Cu2 Fe1 Ga4 (I4/mmm, no. 139), with the lattice vectors of FeCu₂Al₄ | HSE06 | spin polarization near the Fermi level: 0.93 % | largest single-site spin moment (m_max): 2.202 Bohr magnetons
ZrPdNiGa (F-43m), on the lattice of ZrPdNiSn | HSE06 | spin polarization near the Fermi level: -3.32 % | largest single-site spin moment (m_max): 0.298 Bohr magnetons
Au1 Mn1 Pt6 (Fm3̄m, no. 225) | LDA (remark: not the ground state) | spin polarization near the Fermi level: -3.60 % | largest single-site spin moment (m_max): 3.800 Bohr magnetons
L21 HfNi₂Ga, with the lattice vectors of TiNi₂Ga | HSE06 | spin polarization near the Fermi level: -1.08 % | largest single-site spin moment (m_max): 0.178 Bohr magnetons
Co2 Ge1 (Fm3̄m, no. 225) | LDA (remark: doubtful) | spin polarization near the Fermi level: -48.58 % | largest single-site spin moment (m_max): 0.479 Bohr magnetons
Au2 Cr1 O2 (P3̄m1, no. 164), +1% (0001) biaxial strain, out-of-plane dimension fixed | AM05 | spin polarization near the Fermi level: 87.36 % | largest single-site spin moment (m_max): 2.208 Bohr magnetons
Gd1 O4 Sr1 (Cm, no. 8) | LDA+U | spin polarization near the Fermi level: 87.10 % | largest single-site spin moment (m_max): 6.853 Bohr magnetons
Ga1 Ni6 Si1 (P4/mmm, no. 123) | HISS | spin polarization near the Fermi level: 98.90 % | largest single-site spin moment (m_max): 0.670 Bohr magnetons